Q: What does r²SCAN give for the (310) surface of Ti6TaRe2 (C2/m)?
A: The γ_surf is 2.4 J/m2.

Q: What does r²SCAN give for a (20-1)-oriented monoclinic Ba16TiSn7O32 surface (C2/m)?
A: The γ_surf is 0.5 J/m2.